{"formula": "amorphous Si3N4 with 4.3 NH2 and 4.3 NH per 100 Å² of surface", "case": "reaction N-H* + HfCl4 → N-HfCl3* + HCl at a full inhibitor layer of hexafluoroacetylacetone (enol) (bound by Hhfac + NH2* → C5HO2F6* + NH3; 1.7 per nm²), less one molecule per cell,, 1.16 nm² surface unit cell, gas-phase pressure of 10 Pa", "xc": "transition-state theory on optB88-vdW//r²SCAN+rVV10", "remark": "not checked against measurements; an unconfirmed saddle; its edge-sharing tetrahedra may be unusually reactive; one patch of a glass that a learned potential made; the slab has a lower form; with estimated vibrations", "common logarithm of the net per-site reaction rate in s⁻¹ at 150 °C, competition from other reactions ignored": -3.1, "common logarithm of the net per-site reaction rate in s⁻¹ at 250 °C, competition from other reactions ignored": 0.2, "common logarithm of the net per-site reaction rate in s⁻¹ at 350 °C, competition from other reactions ignored": 2.3}
{"formula": "bare W(110) surface", "case": "reaction MoOCl4 → MoOCl3* + Cl* at a full inhibitor layer of bis(dimethylamino)dimethylsilane (bound by SiMe2(NMe2)2 → SiC4H12N* + C2H6N*; 1.3 per nm²), less one molecule per cell,, 1.48 nm² surface unit cell, gas-phase pressure of 10 Pa", "xc": "transition-state theory on rev-vdW-DF2//r²SCAN+rVV10", "remark": "not checked against measurements; an upper limit; its electronic state is in doubt; with estimated vibrations", "common logarithm of the net per-site reaction rate in s⁻¹ at 250 °C, competition from other reactions ignored": 4.2, "common logarithm of the net per-site reaction rate in s⁻¹ at 400 °C, competition from other reactions ignored": 4.1, "common logarithm of the net per-site reaction rate in s⁻¹ at 550 °C, competition from other reactions ignored": 4.1}
{"formula": "amorphous SiO2 with 4.1 OH per nm²", "case": "reaction [C2H2N3]* + Hf(NMe2)4 → NMe2* + [C2H2N3]Hf(NMe2)3 (Hf(NMe2)4 = tetrakis(dimethylamido)hafnium) at a full inhibitor layer of 1,2,4-triazole (bound by triazole + OH* → C2H2N3* + H2O; 3.4 per nm²), 1.45 nm² cell, gas at 10 Pa", "xc": "transition-state theory on optB88-vdW//r²SCAN+rVV10", "remark": "not checked against measurements; from a constrained structure, not a true saddle; one patch of a glass that a learned potential made; the slab has a lower form; with estimated vibrations", "common logarithm of the net per-site reaction rate in s⁻¹ at 150 °C, competition from other reactions ignored": -0.6, "common logarithm of the net per-site reaction rate in s⁻¹ at 250 °C, competition from other reactions ignored": -1.4, "common logarithm of the net per-site reaction rate in s⁻¹ at 350 °C, competition from other reactions ignored": -2.0}
{"formula": "bare Ru(0001)", "case": "reaction Ru(EtCp)(NC4H4) → Ru(EtCp)* + NC4H4* (Ru(EtCp)(NC4H4) = (ethylcyclopentadienyl)(pyrrolyl)ruthenium) at a full inhibitor layer of bis(dimethylamino)dimethylsilane (bound by SiMe2(NMe2)2 → SiC6H17N2* + ½ H2; 1.9 per nm²), less one molecule per cell,, 1.57 nm² cell, gas at 10 Pa", "xc": "transition-state theory on rev-vdW-DF2//r²SCAN+rVV10", "remark": "not checked against measurements; an unconfirmed saddle; with estimated vibrations", "common logarithm of the net per-site reaction rate in s⁻¹ at 150 °C, competition from other reactions ignored": -2.9, "common logarithm of the net per-site reaction rate in s⁻¹ at 250 °C, competition from other reactions ignored": -0.9, "common logarithm of the net per-site reaction rate in s⁻¹ at 350 °C, competition from other reactions ignored": -0.9}
{"formula": "bare Mo(110) surface", "case": "reaction MoCl5 → MoCl4* + Cl* at a full inhibitor layer of phenol (bound by phenol → C6H5O* + ½ H2; 2.6 per nm²), 1.54 nm² surface unit cell, gas-phase pressure of 10 Pa", "xc": "transition-state theory on r²SCAN+rVV10", "remark": "not checked against measurements; each molecule is taken to wait as the bound ion; the adsorbed precursor is ionized, so this holds only at about one per cell; the product can fall back, so it assumes a further step that takes 1 s; with estimated vibrations", "common logarithm of the net per-site reaction rate in s⁻¹ at 250 °C, competition from other reactions ignored": -5.0, "common logarithm of the net per-site reaction rate in s⁻¹ at 400 °C, competition from other reactions ignored": -5.6, "common logarithm of the net per-site reaction rate in s⁻¹ at 550 °C, competition from other reactions ignored": -7.1}
{"formula": "bare Cu(111) surface", "case": "reaction Mo(NtBu)2(NMe2)2 → Mo(NtBu)2(NMe2)* + NMe2* (Mo(NtBu)2(NMe2)2 = bis(tert-butylimido)bis(dimethylamido)molybdenum), 1.48 nm² surface unit cell, gas-phase pressure of 10 Pa", "xc": "transition-state theory on rev-vdW-DF2//r²SCAN+rVV10", "remark": "this method missed its lab check on sticking probabilities; the product can fall back, so it assumes a further step that takes 1 s", "common logarithm of the net per-site reaction rate in s⁻¹ at 150 °C, competition from other reactions ignored": 0.2, "common logarithm of the net per-site reaction rate in s⁻¹ at 250 °C, competition from other reactions ignored": -2.0, "common logarithm of the net per-site reaction rate in s⁻¹ at 350 °C, competition from other reactions ignored": -4.3, "common logarithm of the net per-site reaction rate in s⁻¹ at 450 °C, competition from other reactions ignored": -6.0}
{"formula": "amorphous Al2O3 film surface with an areal OH density of 7.2/nm²", "case": "reaction O-H* + MoCl5 → O-MoCl4* + HCl at a full inhibitor layer of 1-octanethiol (bound by OctSH + OH* → C8H17S* + H2O; 4.5 per nm²), less one molecule per cell,, 1.11 nm² surface unit cell, gas-phase pressure of 10 Pa", "xc": "transition-state theory on r²SCAN+rVV10", "remark": "not checked against measurements; no saddle was found; one patch of a glass that a learned potential made; the products lie above the transition state; the slab has a lower form; with estimated vibrations", "common logarithm of the net per-site reaction rate in s⁻¹ at 250 °C, competition from other reactions ignored": -5.8, "common logarithm of the net per-site reaction rate in s⁻¹ at 400 °C, competition from other reactions ignored": -4.1, "common logarithm of the net per-site reaction rate in s⁻¹ at 550 °C, competition from other reactions ignored": -3.1}
{"formula": "bare (100) face of TiN", "case": "reaction C5H7O2* + H2 → Hacac + H* at a full inhibitor layer of acetylacetone (enol) (bound by Hacac → C5H7O2* + ½ H2; 3.4 per nm²), 1.78 nm² surface unit cell, gas-phase pressure of 10 Pa", "xc": "transition-state theory on optB88-vdW//r²SCAN+rVV10", "remark": "r2SCAN+rVV10 missed its lab check on layers' densities and losses", "common logarithm of the net per-site reaction rate in s⁻¹ at 150 °C, competition from other reactions ignored": -17.9, "common logarithm of the net per-site reaction rate in s⁻¹ at 250 °C, competition from other reactions ignored": -12.8, "common logarithm of the net per-site reaction rate in s⁻¹ at 350 °C, competition from other reactions ignored": -9.3, "common logarithm of the net per-site reaction rate in s⁻¹ at 450 °C, competition from other reactions ignored": -7.1}
{"formula": "amorphous HfO2 film surface with an areal OH density of 6.7/nm²", "case": "reaction [C4H10O3P]H* + HfCl4 → [C4H10O3P]HfCl3* + HCl at a full inhibitor layer of butylphosphonic acid (bound by BuPO3H2 + OH* → PC4H10O3* + H2O; 3.3 per nm²), 1.19 nm² surface unit cell, gas-phase pressure of 10 Pa", "xc": "transition-state theory on optB88-vdW//r²SCAN+rVV10", "remark": "not checked against measurements; an unconfirmed saddle; one patch of a glass that a learned potential made; the separated products may be too high; with estimated vibrations", "common logarithm of the net per-site reaction rate in s⁻¹ at 150 °C, competition from other reactions ignored": 4.2, "common logarithm of the net per-site reaction rate in s⁻¹ at 250 °C, competition from other reactions ignored": 4.1, "common logarithm of the net per-site reaction rate in s⁻¹ at 350 °C, competition from other reactions ignored": 4.1}